Computed values

compound, system, functional, remark, result
Ga dangling bond (backed by three N) with added O near the interface of SiO2 on the polar faces of GaN, "0.6 Å inside GaN from interface 1, SiO₂/GaN on the (0001) Ga face", TASK, one site in one model; a lower structure may be missing; the passivant also bonds to other atoms; a nearby site is lower; a lower state of another sort isn't counted; the same calculation in HSE06 missed its lab check, +1/-1 trap level above the GaN valence band edge 0.22 eV
an N vacancy near the interface of Si3N4 on the polar faces of GaN, "1.4 Å into the GaN from interface 1, the Ga face, (0001), of GaN against Si3N4, at a site bonded to 4 Ga", TASK, one site in one model; a metastable level in HSE06; the same calculation in HSE06 missed its lab check, +3/+2 trap level above the GaN valence band edge 0.04 eV
interstitial H near the interface of Al2O3 on GaN(0001), "4.6 Å into the amorphous Al2O3 from interface 2, the N face, (000-1), of GaN against Al2O3, bonded to 1 O at charge +1, bonded to 1 Al at charge -1", HISS, one site in one model; its depth differs with its charge; the same calculation in HSE06 missed its lab check, +1/-1 trap level above the GaN valence band edge 3.34 eV